{"formula": "a-Se49Sb45Ge6", "xc": "r2SCAN+rVV10", "remark": "a learned potential made the glass; its conductivities tend to be high", "Cahill-Pohl minimum thermal conductivity at 300 K [W/(m K)]": 0.27, "Cahill-Pohl minimum thermal conductivity at high temperature [W/(m K)]": 0.27, "longitudinal speed of sound [km/s]": 2.30, "transverse speed of sound [km/s]": 1.26}
{"formula": "a-Sb38S35Ge27", "xc": "r2SCAN+rVV10", "remark": "a learned potential made the glass; its conductivities tend to be high", "Cahill-Pohl minimum thermal conductivity at 300 K [W/(m K)]": 0.36, "Cahill-Pohl minimum thermal conductivity at high temperature [W/(m K)]": 0.37, "longitudinal speed of sound [km/s]": 2.85, "transverse speed of sound [km/s]": 1.60}